Simulation summary

Q: What does HSE12 give for Pb4MgSe5 [R-3m]?
A: The calculated electronic band gap is 0.85 eV.

Q: What does LDA give for Mn3FeRh2 [P4/mmm]?
A: The calculated electronic band gap is 0.00 eV.

Q: What does HISS give for Hf2O [P-3m1]?
A: The calculated electronic band gap is 0.00 eV.

Q: What does TASK give for CsGeSe3 [P-1]?
A: The calculated electronic band gap is 2.22 eV.

Task: estimate the evGW@r2SCAN result for AuC2N3 [Cmcm] (-1.2% biaxial strain in the (001) plane).
Answer: calculated electronic band gap 4.55 eV

Q: What does LDA give for ordered Sn0.25Ge0.125Si0.625 [Pm]?
A: The calculated electronic band gap is 0.00 eV.

Q: What does TM give for BaCuZnSn [R3m]?
A: The calculated electronic band gap is 0.00 eV.

Q: What does PBE0-1/3+SOC give for SnPb4Se5 [C2/m] (remark: doubtful: differences from other cells or methods may come from unequal k-meshes, smearings or other settings)?
A: The calculated electronic band gap is 0.67 eV.